DFT results

crystal & space group & system & lab value & method & remark & result \\
\hline
NbAu$_4$(110) surface & I4/m, #87 & slab thickness = 13.5 Å & - & DFT (PBEsol) & - & calculated band gap E$_g$ 0.00 eV \\
Sc2HfB6 & P6/mmm & neutral Sc vacancy, 27-atom cell, from the pure elements & - & HSE06 hybrid DFT & doubtful: it includes the strain energy of another functional's geometry & defect formation enthalpy ΔH$_f$ 5.59 eV \\
Be$_4$ZnCd$_3$S$_2$Te$_6$ & Fmm2, #42 & - & - & PBE0 & - & calculated band gap E$_g$ 2.68 eV \\
BaFeRhP$_2$ & I$\bar{4}$m2, #119 & - & - & DFT (PBEsol) & - & single-crystal elastic constant C33 127.4 GPa; single-crystal elastic constant C44 46.31 GPa; ν (Hill average) 0.251; polycrystalline longitudinal sound velocity 5.246 km s⁻¹; shear sound speed (polycrystalline) 3.025 km s⁻¹; Debye characteristic temperature from elastic data 379.5 K \\
La$_4$Pt$_4$MgIn & P4/m, #83 & - & - & vdW-DF-cx & - & electronic DOS in a window of about ±0.4 eV centered on the Fermi energy 0.668 states/eV per atom \\
NbMoCr$_4$ & F$\bar{4}$3m, #216 & neutral chromium vacancy (VCr), relative to the pure elements, supercell of 24 atoms & - & DFT (PBEsol) & - & defect formation enthalpy ΔH$_f$ 2.24 eV \\
Ta$_2$MoCo$_9$ & P$\bar{3}$m1, #164 & - & - & HSE06 hybrid DFT & - & calculated band gap E$_g$ 0.00 eV \\
Sc$_4$CNO$_2$(100) surface & I4/mmm, #139 & slab thickness = 11.2 Å & - & r2SCAN meta-GGA & - & specific surface energy 1.21 J m-2 \\
ZnHgGe$_2$P$_2$As$_2$ & P1, #1 & - & - & HSE06 hybrid DFT & - & ZnGePAs–HgGePAs mixing energy (Cc endmembers as reference) 3.926 meV per atom \\
Sr2Pt3PdAl4 & P-4m2 & neutral Pt-on-Al antisite (site 2 of 3), 30-atom cell & - & HSE06 hybrid DFT & - & electronic DOS in a window of about ±0.4 eV centered on the Fermi energy 0.364 states/eV per atom \\
Zr$_3$Fe$_2$Ir(110) surface & P4/mmm, #123 & slab thickness = 9.0 Å & - & DFT (PBEsol) & - & electronic DOS in a window of about ±0.2 eV centered on the Fermi energy 0.775 states/eV per atom; spin polarisation of the electronic states near the Fermi level -17.99 %; largest local magnetic moment (spin contribution) 0.340 μ_B \\
Hf2TiPt2Ni2As4 & Pm & Pd substituting for Ni (9-fold site), 1 in 6 & - & DFT (PBEsol) & - & energy of substitution 0.16 eV \\
TaNiSi(10$\bar{1}$0) surface & P$\bar{6}$2m, #189 & slab thickness = 5.3 Å & - & HISS & - & vacuum work function 3.85 eV \\
CrCo(001) surface & Pmma, #51 & slab thickness = 12.9 Å & - & DFT (PBEsol) & - & electronic DOS in a window of about ±0.2 eV centered on the Fermi energy 1.168 states/eV per atom \\
MgMnAu2 & - & (110) film, about 9 Å thick & - & N12 & - & magnetic moment 0.95 μB per atom \\
ordered Sn$_{0.875}$Ge$_{0.125}$Te & Cm, #8 & - & - & rev-vdW-DF2 & doubtful: the gap is so narrow that the bands may be crossed or inverted & calculated band gap E$_g$ 0.03 eV \\
SrPtIn(10$\bar{1}$0) surface & P$\bar{6}$2m, #189 & slab thickness = 13.1 Å & - & DFT-LDA & - & vacuum work function 2.10 eV \\
Au & Fm-3m & (10-10) surface, 11.1 Å film & Au (fcc, Fm-3m): mean surface energy 1.4 J/m² & DFT (PBEsol) & - & specific surface energy 1.14 J m-2 \\
NbRh$_2$Al & P4/mmm, #123 & - & - & DFT-LDA & - & electronic DOS in a window of about ±0.4 eV centered on the Fermi energy 0.542 states/eV per atom \\
KCuCl2 & - & (11-20) film, about 10 Å thick (on the ordered crystal's own axes), with Rb for the outermost K & - & vdW-DF2 & - & EA 2.69 eV \\
PdNi5Te3Se5 & Cm & - & - & DFT (PBEsol) & - & formation enthalpy -0.29 eV atom⁻¹ \\
SnPtO$_4$ & - & ultrathin sheet & - & HSEsol & - & ionization energy 8.62 eV \\
SrCo$_2$GeN & Cmcm, #63 & neutral cobalt on the germanium site (CoGe), relative to the pure elements, supercell of 30 atoms & - & WC & doubtful: it includes the strain energy of another functional's geometry & defect formation enthalpy ΔH$_f$ 2.61 eV \\
SrMgPd$_4$Sn$_2$(11$\bar{2}$0) surface & R$\bar{3}$m, #166 & slab thickness = 6.8 Å & - & r2SCAN meta-GGA & - & vacuum work function 3.91 eV \\
C11b Cr$_2$Al & - & tungsten atom occupying a chromium lattice site (WCr), 1 out of 18 & - & optB88-vdW & - & electronic DOS in a window of about ±0.4 eV centered on the Fermi energy 0.786 states/eV per atom \\
Ti$_8$Co$_3$Ag & P4/mmm, #123 & cadmium atom occupying a silver lattice site (CdAg), 1 out of 4 & - & DFT (PBEsol) & - & electronic DOS in a window of about ±0.4 eV centered on the Fermi energy 0.883 states/eV per atom; spin polarisation of the electronic states near the Fermi level 0.59 %; largest local magnetic moment (spin contribution) 0.377 μ_B \\
Cu$_4$Zn$_2$SnPbS$_8$ & Pm, #6 & - & - & WC & - & electronic DOS in a window of about ±0.4 eV centered on the Fermi energy 0.295 states/eV per atom; Cu$_2$ZnSnS$_4$–Cu$_2$ZnPbS$_4$ mixing energy (Pmn21 endmembers as reference) 2.418 meV per atom \\
Ni$_6$In$_2$Sn$_3$Sb & Pmm2, #25 & - & - & DFT (PBEsol) & - & B$_0$ 125 GPa \\
Fe$_2$AgS$_3$ & P2$_1$/c, #14 & - & - & DFT (PBEsol) & doubtful & electronic DOS in a window of about ±0.4 eV centered on the Fermi energy 0.629 states/eV per atom; spin polarisation of the electronic states near the Fermi level -6.78 %; largest local magnetic moment (spin contribution) 1.520 μ_B \\
B-Nb2O5 & C2/c & Gd substituting for Nb, 1 in 8 & undoped Nb2O5 (phase not stated): band gap 3.4 eV (approximate) & HSE06 hybrid DFT & doubtful & calculated max. energy gap near E$_F$ 1.601 eV \\
V2Cr2Al5 & Immm & - & - & PET-OMat-S (machine-learned potential) & - & V/N 14.1 Å³/atom \\
Nb$_4$Mo$_3$Rh & Pmmm, #47 & manganese atom occupying a molybdenum lattice site (MnMo) (14-fold site), 1 out of 12 & - & r2SCAN meta-GGA & - & cell length a 3.212 Å; b 4.535 Å; length of lattice vector c 8.981 Å; average nearest-neighbor distance at the 14-coordinate dopant site 2.927 Å; ΔV/V (per-atom volumes) -0.851 % \\